## TaNbRu4Rh2 (P4/mmm)
DFT (r2SCAN) results
lattice constant a: 5.456 Å
lattice constant c: 3.890 Å